DFT results

Task: estimate the r²SCAN result for a (102)-oriented surface of triclinic CrMg8O32P8Sr3 (space group No. 2).
Answer: E_vac − E_VBM 3.8 eV

Task: estimate the r²SCAN+rVV10 result for the (110) surface of Hg4SeS3 (space group Pmn21).
Answer: E_vac − E_VBM 5.7 eV

Task: estimate the r²SCAN result for a (010)-oriented surface of monoclinic F5MgSb (space group No. 14).
Answer: E_vac − E_VBM 5.9 eV

Task: estimate the r²SCAN result for the (100) surface of ZnAs2 (space group P21/c).
Answer: E_vac − E_VBM 4.6 eV

Task: estimate the r²SCAN result for a (102)-oriented surface of tetragonal Cd4Se3Te (space group No. 121).
Answer: E_vac − E_VBM 5.8 eV

Task: estimate the r²SCAN+rVV10 result for a (102)-oriented surface of tetragonal AgAlMg2Se4 (space group No. 121).
Answer: E_vac − E_VBM 5.8 eV

Q: What does r²SCAN give for a (010)-oriented surface of orthorhombic CuNaSe2 (space group No. 58)?
A: The E_vac − E_VBM is 5.8 eV.

Task: estimate the r²SCAN result for a (11-20)-oriented surface of rhombohedral As4CdGa4Se (space group No. 160).
Answer: E_vac − E_VBM 5.3 eV

Q: What does r²SCAN give for a (010)-oriented surface of monoclinic AsNaS2 (space group No. 14)?
A: The E_vac − E_VBM is 5.5 eV.

Q: What does r²SCAN give for a (110)-oriented surface of orthorhombic Ca2InN4P (space group No. 31)?
A: The E_vac − E_VBM is 2.8 eV.

Q: What does r²SCAN give for a (010)-oriented surface of CsGaS2-mC16?
A: The E_vac − E_VBM is 4.9 eV.

Task: estimate the r²SCAN result for a (111)-oriented surface of monoclinic Ho2MgO6Ti (space group No. 14) (remark: 4f levels left out).
Answer: E_vac − E_VBM 6.7 eV